Calculated properties

We ran HSE06+D3(BJ) on AlClHgS in P3m1 and found that its computed widest DOS gap near the Fermi level E_F is 1.709 eV and its computed HOMO-LUMO energy gap ΔE_HL is 1.709 eV.
We ran BLYP on Ti substituting for Sc in Na3ScF6 in P21/c (1 in 4) and found that its computed widest DOS gap near the Fermi level E_F is 5.521 eV and its computed HOMO-LUMO energy gap ΔE_HL is 0.432 eV.